First-principles data

the intermediate in the aqueous cleavage of the Si-O bond of Si(OH)2-O in the ring Si(OH)2O(SiH2O)3 (a cluster model of SiO2) by F⁻, 3 further explicit waters, etchant at 1 mol/L, associative path; at this point: adduct by B3LYP-D4/C-PCM → Si-O distance (bond to the leaving group) 1.677 Å, Si-F distance (new bond) 1.796 Å, angle between the new bond and the bond to the leaving group 87 degrees
TiSi2 (Fddd), dissolved Pt, rich limits set by the pure elements or spontaneous vacancies, ignoring other compounds by r2SCAN meta-GGA (remark: this method missed its lab check; this route is in doubt) → equilibrium activation energy of diffusion by Si vacancies, from its most stable site (Ti-rich) 1.90 eV, equilibrium activation energy of diffusion by Si vacancies, from its most stable site (Si-rich) 3.64 eV
interstitial H in amorphous InGaZnO4 (cooled at 270 K/ps) by HSE06 (relaxed in HSE06) (remark: a learned potential made the glass; the activation energy is too high, to judge by measurements) → standard deviation over samples of the long-range migration barrier from the deepest site (charge +1) 0.15 eV
AlB2-type TaB2 (P6/mmm) by PBEsol + Boltzmann transport with electron-phonon scattering (remark: the same calculation in r2SCAN missed its lab check) → phonon-limited resistivity at 295 K (along a) 9.35 μΩ cm, phonon-limited resistivity at 295 K (along c) 9.10 μΩ cm, phonon-limited resistivity at 295 K (from the conductivity's mean over directions) 9.26 μΩ cm, electron mean free path at 295 K, as ρλ over the phonon-limited resistivity 6.20 nm
Ru(0001) with 1 ML of H in fcc sites, N atom (bonded to 2 H and N) of intact adsorbed N2H4, coverage 0.99 per nm² by RPBE ΔSCF on r2SCAN+rVV10 geometries → core-level N 1s binding energy (from the Fermi level, calibrated to one measured line) 399.78 eV
one additional C atom incorporated in an amorphous WSi2 matrix, mean over cells, without zero-point energy by PBEsol on rescaled r2SCAN geometries (remark: not checked against measurements; a cell of the glass isn't fully settled; for H in metallic glasses such barriers are mostly above the measured ones; a learned potential made the glass) → activation energy of permeation (per atom, from diamond) 2.41 eV, activation energy of diffusion 2.08 eV
B + Sb system (two neutral atoms in free space), lowest electronic state found, relative to the separate atoms by scalar-relativistic LDA (remark: not checked against measurements) → interaction energy (0.4 Å apart) 1010.5 eV, interaction energy (0.45 Å apart) 748.4 eV, interaction energy (0.5 Å apart) 562.4 eV, interaction energy (0.6 Å apart) 321.8 eV, interaction energy (0.7 Å apart) 188.5 eV, interaction energy (0.8 Å apart) 114.3 eV
clean Si(001)-2x1, Ge top layer, reaction SiHCl3(g) → SiHCl2* + Cl* (dissociative adsorption; the two halves go to the two atoms of one dimer) at whichever two nearby dimer atoms give the lowest path (bare Ge and bare Ge), 2.36 nm² cell by transition-state theory on RPBE//r2SCAN+rVV10 (remark: r2SCAN+rVV10 missed its lab check on barriers) → log10 of the rate of crossing the barrier in s⁻¹ (from the gas at 1 Torr, per free site, 400 °C) -4.6, log10 of the rate of crossing the barrier in s⁻¹ (from the gas at 1 Torr, per free site, 600 °C) -3.3, log10 of the rate of crossing the barrier in s⁻¹ (from the gas at 1 Torr, per free site, 800 °C) -2.4, log10 of the rate of crossing the barrier in s⁻¹ (from the gas at 1 Torr, per free site, 1000 °C) -1.8
BeTe (F-43m), slip by 1/6[11-2] on (111), in the glide set, beside an intrinsic fault, as in twinning by HSE06 on r2SCAN geometries (remark: not checked against measurements) → unstable stacking fault energy (relaxed only along the normal, relative to the perfect crystal) 886 mJ/m², fault energy after the whole slip (relaxed only along the normal, relative to the perfect crystal) 23.5 mJ/m²
Co3/Ta(110), lowest form found, unreacted with the surface by r2SCAN+rVV10 (remark: this method missed its lab check) → binding energy per atom against isolated adatoms (positive if bound) 0.02 eV, energy to detach one atom as an isolated adatom 0.06 eV, binding energy per atom against free atoms (positive if bound) 4.67 eV
amorphous indium-gallium oxide (3:1 In:Ga), In atom (neighbours O at 2.15, 2.17, 2.17, 2.19, 2.19 and 2.23 Å; nearest metal In at 3.19 Å; 2.63 Å from the defect) at interstitial H (charge +1; as a hydroxyl; nearest metals In at 2.6 Å, In at 2.6 Å, Ga at 2.8 Å, In at 2.8 Å and In at 3.2 Å) by LAK ΔSCF on r2SCAN geometries (remark: not checked against measurements; a learned potential made the glass; includes a lasting rearrangement of the glass; without the cell's charged background, about 0.2 eV higher per unit of positive charge) → core-level In 3d binding-energy shift (relative to its element's mean in the defect-free film) -0.10 eV
an isolated pair of neutral He and Re atoms, lowest electronic state found, head-on collision, by centre-of-mass energy by scalar-relativistic Hartree-Fock (remark: not checked against measurements; lacks spin-orbit coupling, which matters here) → distance of closest approach (at 1 eV) 2.073 Å, distance of closest approach (at 3 eV) 1.591 Å, distance of closest approach (at 10 eV) 1.211 Å, distance of closest approach (at 30 eV) 0.935 Å, distance of closest approach (at 100 eV) 0.673 Å
stepped 4H-SiC(000-1) surface with bilayer steps, H-terminated except at the reaction site, reaction SiCl2(g) + CH3* → CH2(SiHCl2)* (insertion in a surface bond) at a surface Si atom at a step's edge, a neighbouring Si bears H, 2.62 nm² cell by HSE06-D3(BJ)//r2SCAN+rVV10 (remark: not checked against measurements) → adsorption energy before reaction (negative if bound) -0.90 eV, reaction energy (from the separated reactants to the product) -2.02 eV
an O vacancy in amorphous In-Ga-Zn oxide (In:Ga:Zn = 1:1:2), 162-atom sample no. 8 by DD-PBE0 (remark: a learned potential made the glass; not checked against measurements; corrected for the glass's own relaxation) → long-range migration barrier from the deepest site (charge +2) 1.31 eV
stack of MoS2, WS2 and WS2 (bottom to top) in AbA CaC BcB stacking, sites lettered from the bottom, anions in capitals, strained to a common lattice by DFT-LDA (remark: not checked against measurements; the LDA lacks long-range dispersion) → interlayer binding energy (per interface) 12.27 meV/Å²
t-HfO2:Pb (P42/nmc) with 9.38% Pb on the cation sublattice and 4.69% charge-compensating V_O on the O sublattice, stress-free, one quasi-random Hf29Pb3O61 cell by DFT-LDA (remark: the same calculation in r2SCAN+rVV10 missed its lab check; the tetragonal cell is distorted, and is tetragonal only on average) → mean static permittivity (at fixed strain) 28.5, lowest principal static permittivity (at fixed strain) 23.8, middle principal static permittivity (at fixed strain) 28.5, highest principal static permittivity (at fixed strain) 33.2
the gas-phase ion-pair formation e⁻ + NbH5 → NbH4⁺ (rearranged) + H⁻ + e⁻ by ωB97M-V//ωB97X-D3(BJ) (remark: not checked against measurements) → thermochemical threshold energy at 0 K 9.26 eV
Σ3 (331)/(5 5 11)[1-10] asymmetric tilt grain boundary in fcc Cu by DFT (PBEsol) (remark: not checked against measurements) → work of separation 3.47 J/m²
bare Mo(110), reaction Mo(cht)(CO)3 → Mo(cht)(CO)2* + CO* (Mo(cht)(CO)3 = tricarbonyl(cycloheptatriene)molybdenum) at a full inhibitor layer of (dimethylamino)trimethylsilane (bound by SiMe3(NMe2) → SiC5H14N* + ½ H2; 2.0 per nm²), less one molecule per cell,, 1.54 nm² cell by rev-vdW-DF2//r2SCAN+rVV10 (remark: not checked against measurements) → reaction energy (from the separated reactants to the adsorbed products) -5.30 eV
Si–Cl bond-breaking reaction of Si(OH)3-Cl with HF in water, 3 further explicit waters, etchant at 1 mol/L, direct path with no adduct by LC-ωPBE-D3(BJ)/SMD//B3LYP-D4 (remark: this method missed its lab check) → Gibbs energy barrier at 25 °C (largest rise from the reactants or any minimum reached first) 49.9 kJ/mol, log10 of the Eyring rate per bond in s⁻¹ (25 °C, 1 mol/L of etchant) 4.1
reaction BH2I(g) → BHI(g) + H(g) by ωB97M-V//ωB97X-D3(BJ) (remark: not checked against measurements) → bond dissociation energy at 0 K 4.47 eV
tetragonal (P42/nmc) ZrO2 with Gd on 12.5% of the cation sites and compensating vacancies on 3.12% of the O sites, clamped to the polar phase's (001) plane at 0% biaxial strain, in its own lowest orientation, one quasi-random Zr28Gd4O62 cell by r2SCAN+rVV10 (remark: not checked against measurements; the tetragonal cell is distorted, and is tetragonal only on average) → mean optical permittivity 4.92
zinc-blende BN, C_{B} center, charge 0, spin 1/2, about C3v symmetry, nucleus: C with 3 N at 1.46 Å, part of the defect and with the most spin by HSE06 hybrid DFT (remark: this charge is never the stable one) → principal ¹³C hyperfine value (smallest in size) 135 MHz, principal ¹³C hyperfine value (middle in size) 135 MHz, principal ¹³C hyperfine value (largest in size) 349 MHz, core-polarization part of the isotropic ¹³C hyperfine coupling -87.3 MHz
O2 adsorbed on Rh(111) precovered with 6.0 Cl per nm², 1.01 nm² cell by r2SCAN+rVV10//rev-vdW-DF2 (remark: the same calculation in rev-vdW-DF2 missed its lab check on clean surfaces; the slab's lower magnetic state isn't used) → adsorption energy (negative if bound) -1.17 eV
layered hexagonal (held flat) GaN with compensating vacancies on 2.08% of the cation sites and compensating vacancies on 2.08% of the N sites, stress-free, Ga47N47 cell by DFT (PBEsol) (remark: not checked against measurements) → energy relative to the wurtzite phase 398.7 meV per formula unit
amorphous InGaZnO_x (In/Ga/Zn molar ratio 1/1/4), O atom (bonded to 1 In and 3 Zn; 3.16 Å from the defect) at an O vacancy holding one H (charge +1; as H on metal; the missing O was bonded to 4 Zn; nearest metals Zn at 2.0 Å, Zn at 2.0 Å, Zn at 2.0 Å, Zn at 3.0 Å and Zn at 3.4 Å) by LAK on r2SCAN geometries (remark: such values missed their lab check; a learned potential made the glass) → quadrupole coupling C_Q of ¹⁷O 1.76 MHz
N(CH3)3 adsorbed on Al/Rh-terminated RhAl(110) by optB88-vdW//rev-vdW-DF2 (remark: the same calculation in rev-vdW-DF2 missed its lab check) → adsorption energy (negative if bound) -1.12 eV, formation energy (against CH4(g), NH3(g) and H2(g)) 1.49 eV
amorphous InGaZnO_x (In/Ga/Zn molar ratio 2/3/1), In atom (neighbours O at 2.07, 2.13, 2.13, 2.19 and 2.48 Å; nearest metal Ga at 3.09 Å; 4.04 Å from the defect) at an O vacancy holding two H (charge +1; as H2; the missing O was bonded to 1 In, 2 Ga and 1 Zn; nearest metals Ga at 2.1 Å, Ga at 2.3 Å, In at 2.4 Å, Zn at 2.8 Å and Ga at 3.4 Å) by r2SCAN meta-GGA (remark: not checked against measurements; a learned potential made the glass; this method's Ga and In couplings were 30 to 70% too small in two measured radicals; the isotropic part lacks core polarization; this form is never the stable one in HSE06) → isotropic ¹¹⁵In hyperfine coupling 103 MHz, principal ¹¹⁵In hyperfine value (smallest in size) 102 MHz, principal ¹¹⁵In hyperfine value (middle in size) 102 MHz, principal ¹¹⁵In hyperfine value (largest in size) 103 MHz
a-SiO2 (4.1 OH/nm²), inhibitor layer of (dimethylamino)dimethyl(3,3,3-trifluoropropyl)silane (bound by SiMe2(C2H4CF3)(NMe2) + H* → SiC5H10F3* + C2H7N), 1.45 nm² cell by HSE06-D3(BJ)//r2SCAN+rVV10 (remark: r2SCAN+rVV10 missed its lab check on layers' densities and losses; one patch of a glass that a learned potential made; the slab has a lower form) → reaction energy per added molecule (from 0 to 0.7 per nm²) -1.28 eV, reaction energy per added molecule (from 0.7 to 1.4 per nm²) -1.12 eV, reaction energy per added molecule (from 1.4 to 2.1 per nm²) -1.10 eV, reaction energy per added molecule (from 2.1 to 2.8 per nm²) -0.58 eV
gaseous AsBr2, name: arsenic dibromide by binary-encounter-Bethe (BEB) theory on Hartree-Fock orbitals with an ωB97M-V threshold (remark: not checked against measurements) → total electron-impact ionization cross section at 10 eV 0.199 Å², total electron-impact ionization cross section at 12 eV 0.729 Å², total electron-impact ionization cross section at 15 eV 2.68 Å², total electron-impact ionization cross section at 20 eV 5.75 Å², total electron-impact ionization cross section at 30 eV 9.27 Å², total electron-impact ionization cross section at 50 eV 11.5 Å²
a-HfO2 (6.7 OH/nm²), reaction Hf(NMe2)4 → HfC8H24N4(H)* (in which the surface's O-H bond parts, with what it took from the surface in brackets; Hf(NMe2)4 = tetrakis(dimethylamido)hafnium) at a full inhibitor layer of 3-hexyne (bound by hexyne + H* → C6H11*; 2.5 per nm²), less one molecule per cell,, 1.19 nm² cell by rev-vdW-DF2//r2SCAN+rVV10 (remark: not checked against measurements; an unconfirmed saddle; one patch of a glass that a learned potential made) → transition-state energy (relative to the separated reactants) -0.83 eV, activation barrier (from the adsorbed state) 0.03 eV, shift of the transition-state energy by the inhibitor (inhibited less uninhibited surface, each at its best site) 1.04 eV
the reaction cyclo[CH(SiCl)CHCHCHCH]* → (Cp)* + SiCl* on Co/Si-terminated CoSi2(110) by optB88-vdW//rev-vdW-DF2 (remark: the same calculation in rev-vdW-DF2 missed its lab check) → activation barrier from the adsorbed reactant 0.75 eV